Calculated properties

[PBE] Sc₄Be₅Si₃ in Pmm2, No. 25: crystal density = 2.97 g/cm³, cohesive energy (E_coh) = 4.53 eV per atom, density of states at the Fermi level = 0.49 per eV per atom
[r2SCAN+rVV10] alpha-calcium chromite: crystal density = 4.30 g/cm³, E_hull (compound itself excluded from the hull) = 21 meV per atom, cohesive energy (E_coh) = 5.78 eV per atom [experiment: CaCr2O4 (phase not stated): density 4.8 g/cm³ (pycnometry)]
[PBE] Cs₂BaVBr₆ in P2₁/c, No. 14: calculated smallest direct gap = 1.35 eV
[r2SCAN] BaAg₂P₄ in Fddd, No. 70: magnetization M = 0.00 μB/atom